CuBe2AlSe4 in I-4, tetragonal
functional: DFT-r2SCAN
theoretical VBM–CBM gap: 2.36 eV

CuAsTe2 in Pnma, orthorhombic
functional: r2SCAN+rVV10
theoretical VBM–CBM gap: 0.28 eV

Ti2TaFe2NiAs3 in I-4m2, tetragonal
functional: DFT-HSE06
theoretical VBM–CBM gap: 1.33 eV

InGaF6 in Fm-3m, cubic
functional: DFT-HSE06
theoretical VBM–CBM gap: 6.59 eV

Ta3Cr8Al in P3m1, trigonal
functional: DFT-r2SCAN
theoretical VBM–CBM gap: 0.00 eV

MgMoTeO6 in P2_12_12, orthorhombic
functional: DD-r2SCANH with spin-orbit coupling
theoretical VBM–CBM gap: 5.01 eV

Mg4ZnGe4Te9 in R3m
functional: r2SCANh
theoretical VBM–CBM gap: 2.05 eV

LiCu2VSe4 in P-42m, tetragonal
functional: DFT-HSE06
theoretical VBM–CBM gap: 1.63 eV